Simulation summary

When Co1 Fe1 Mn1 Pt1 (P4mm) is calculated with PBEsol, the D(E) averaged from about 0.2 eV below to about 0.2 eV above E_F is 0.793 states/eV per atom, the Fermi-surface average of v_F is 2.967 10⁵ m/s, the spin polarization P close to the Fermi level is -41.06 % and the largest on-site spin moment is 3.289 μ_B.

We ran PBE on Mo1 P3 Ta1 W1 (Amm2) (-1.2% uniaxial strain along [100]) and found that its D(E) averaged from about 0.2 eV below to about 0.2 eV above E_F is 0.430 states/eV per atom, its total energy per atom referenced to zero strain is 2.253 meV atom⁻¹ and its applied uniaxial stress (σ > 0 for tension) is -4.140 GPa.

When La3Ag3Si2Ge (P-6) (+1% biaxial strain in the (0001) plane, other dimensions held) is calculated with r2SCAN (remark: doubtful), the D(E) averaged from about 0.2 eV below to about 0.2 eV above E_F is 0.105 states/eV per atom.

When C2 Si1 V1 (P6₃mc) (on the lattice of TaSiC2) is calculated with PBE, the D(E) averaged from about 0.2 eV below to about 0.2 eV above E_F is 0.594 states/eV per atom.

When Nb1 O2 (I4₁/amd) (-1.5% biaxial strain in the (110) plane, other dimensions held) is calculated with r2SCAN, the D(E) averaged from about 0.2 eV below to about 0.2 eV above E_F is 0.220 states/eV per atom, the total energy per atom referenced to zero strain is 7.555 meV atom⁻¹ and the average in-plane normal stress (+ tensile, − compressive) is -6.548 GPa.

We ran WC on L11 PtCu (R3̄m) (remark: doubtful) and found that its D(E) averaged from about 0.2 eV below to about 0.2 eV above E_F is 0.405 states/eV per atom.

When InGa3N2As2 (Pm) is calculated with WC, the D(E) averaged from about 0.2 eV below to about 0.2 eV above E_F is 0.112 states/eV per atom.

We ran PBE on Ga2Al2N3As (Cm) (-0.75% uniaxial strain along [001]) and found that its D(E) averaged from about 0.2 eV below to about 0.2 eV above E_F is 0.059 states/eV per atom, its total energy per atom referenced to zero strain is 0.391 meV atom⁻¹ and its applied uniaxial stress (σ > 0 for tension) is -1.257 GPa.

When Co1 Pd1 (P3m1) is calculated with PBEsol, the D(E) averaged from about 0.2 eV below to about 0.2 eV above E_F is 0.933 states/eV per atom, the spin polarization P close to the Fermi level is -66.95 % and the largest on-site spin moment is 1.938 μ_B. In experiments on Co1 Pd1 (phase not stated), the ordered moment is 2 μB (for Co, neutron diffraction).

When Ge2 Pb1 Si1 (R3m) is calculated with LDA, the D(E) averaged from about 0.2 eV below to about 0.2 eV above E_F is 0.087 states/eV per atom, the G_VRH is 37.44 GPa, the isotropic Young's modulus in the Voigt–Reuss–Hill (VRH) scheme is 93.21 GPa, the elastic tensor component C11 is 113.9 GPa, the elastic tensor component C12 is 37.37 GPa and the elastic tensor component C13 is 30.06 GPa.

We ran PBE+D3(BJ) on Ge1 Se2 (P3̄m1) and found that its D(E) averaged from about 0.2 eV below to about 0.2 eV above E_F is 0.282 states/eV per atom, its intraband plasma frequency ω_p (isotropic average) is 1.981 eV, its ab-plane unscreened plasma frequency is 2.070 eV, its Drude ħω_p (c-axis component) is 1.790 eV, its mean ρ_0 × λ over crystal directions is 44.75 10⁻¹⁶ Ω m² and its (ρλ)_ab is 43.83 10⁻¹⁶ Ω m².

We ran PBEsol on face-centered cubic Cu (+3% biaxial strain in the (110) plane) and found that its D(E) averaged from about 0.2 eV below to about 0.2 eV above E_F is 0.317 states/eV per atom and its Fermi-surface average of v_F is 10.60 10⁵ m/s.

When Hf1 N2 Ti1 (P4/nmm) is calculated with PBEsol, the D(E) averaged from about 0.2 eV below to about 0.2 eV above E_F is 0.394 states/eV per atom.

We ran PBE on Au1 In2 Sn2 (C2/c) (+3.6% uniaxial strain along [001]) and found that its D(E) averaged from about 0.2 eV below to about 0.2 eV above E_F is 0.495 states/eV per atom and its applied uniaxial stress (σ > 0 for tension) is 1.301 GPa.

When Ge2 Ni1 Pd1 (Pmn2₁) (-2.4% biaxial strain in the (010) plane) is calculated with LAK, the D(E) averaged from about 0.2 eV below to about 0.2 eV above E_F is 0.273 states/eV per atom, the total energy per atom referenced to zero strain is 7.875 meV atom⁻¹ and the average in-plane normal stress (+ tensile, − compressive) is -3.388 GPa.

We ran r²SCAN+rVV10 on Bi2 Cd1 (I4/mmm) and found that its D(E) averaged from about 0.2 eV below to about 0.2 eV above E_F is 0.530 states/eV per atom.

When C1 Ge5 Si4 (R3m) is calculated with PBE, the D(E) averaged from about 0.2 eV below to about 0.2 eV above E_F is 0.054 states/eV per atom.

When Al1 As1 P2 Sb2 (P3m1) is calculated with PBE, the D(E) averaged from about 0.2 eV below to about 0.2 eV above E_F is 0.085 states/eV per atom.

When CrVS4 (P2/m) (-1% biaxial strain in the (001) plane) is calculated with PBE+D3(BJ), the D(E) averaged from about 0.2 eV below to about 0.2 eV above E_F is 0.542 states/eV per atom, the spin polarization P close to the Fermi level is -6.46 %, the largest on-site spin moment is 1.850 μ_B, the total energy per atom referenced to zero strain is 1.607 meV atom⁻¹ and the average in-plane normal stress (+ tensile, − compressive) is -1.584 GPa.

We ran PBE+D3(BJ) on TaVS4 (P-6m2) and found that its D(E) averaged from about 0.2 eV below to about 0.2 eV above E_F is 0.598 states/eV per atom, its spin polarization P close to the Fermi level is -19.81 % and its largest on-site spin moment is 0.816 μ_B.

When MnZnPd2 (Pmmm) (on the lattice of MnCoPd2) is calculated with PBE, the D(E) averaged from about 0.2 eV below to about 0.2 eV above E_F is 0.325 states/eV per atom, the Fermi-surface average of v_F is 6.983 10⁵ m/s, the spin polarization P close to the Fermi level is -14.96 % and the largest on-site spin moment is 3.817 μ_B.

We ran LDA on C1 Cd1 S1 Si1 (P3m1) and found that its D(E) averaged from about 0.2 eV below to about 0.2 eV above E_F is 0.421 states/eV per atom and its Fermi-surface average of v_F is 3.129 10⁵ m/s.

We ran r2SCAN on L12 TiCo3 (Pm-3m) (remark: doubtful) and found that its D(E) averaged from about 0.2 eV below to about 0.2 eV above E_F is 0.812 states/eV per atom, its Fermi-surface average of v_F is 2.883 10⁵ m/s, its spin polarization P close to the Fermi level is -91.31 % and its largest on-site spin moment is 1.254 μ_B.

When a 2D form of Cr1 S4 Ta1 is calculated with PBE (remark: not the ground state), the D(E) averaged from about 0.2 eV below to about 0.2 eV above E_F is 0.464 states/eV per atom, the spin polarization P close to the Fermi level is 40.22 % and the largest on-site spin moment is 2.312 μ_B.

When a 2D form of Nb1 S2 is calculated with GFN1-xTB (tight binding), the D(E) averaged from about 0.2 eV below to about 0.2 eV above E_F is 1.474 states/eV per atom and the mean in-plane stiffness (2D Young's modulus) is 47.86 N/m.

We ran PBE on Nb1 O4 V1 (P4̄m2) and found that its D(E) averaged from about 0.2 eV below to about 0.2 eV above E_F is 0.274 states/eV per atom, its spin polarization P close to the Fermi level is 84.28 % and its largest on-site spin moment is 1.397 μ_B.

When Nb2 S1 Se2 Te1 (P3m1) is calculated with LDA, the D(E) averaged from about 0.2 eV below to about 0.2 eV above E_F is 1.019 states/eV per atom.

We ran vdW-DF2 on Au1 La1 (Cmcm) and found that its D(E) averaged from about 0.2 eV below to about 0.2 eV above E_F is 0.900 states/eV per atom and its Fermi-surface average of v_F is 4.111 10⁵ m/s.

When CoN (F-43m) (-2.4% uniaxial strain along [111]) is calculated with r2SCAN, the D(E) averaged from about 0.2 eV below to about 0.2 eV above E_F is 0.710 states/eV per atom, the Fermi-surface average of v_F is 5.000 10⁵ m/s, the total energy per atom referenced to zero strain is 2.995 meV atom⁻¹ and the applied uniaxial stress (σ > 0 for tension) is -4.388 GPa.

We ran r2SCAN on Ge2 Si2 Ti3 V1 (Pm) (+2.4% biaxial strain in the (010) plane, other dimensions held) and found that its D(E) averaged from about 0.2 eV below to about 0.2 eV above E_F is 0.520 states/eV per atom, its total energy per atom referenced to zero strain is 16.73 meV atom⁻¹ and its average in-plane normal stress (+ tensile, − compressive) is 7.268 GPa.

When Ca2TiNbO6 (P4/mmm) is calculated with PW91 (remark: doubtful: the k-mesh, or the interpolation on it, may be too coarse), the D(E) averaged from about 0.2 eV below to about 0.2 eV above E_F is 0.191 states/eV per atom.

When L12 TaCo₃ (Pm3̄m) is calculated with PBE, the D(E) averaged from about 0.2 eV below to about 0.2 eV above E_F is 0.920 states/eV per atom and the Fermi-surface average of v_F is 2.619 10⁵ m/s.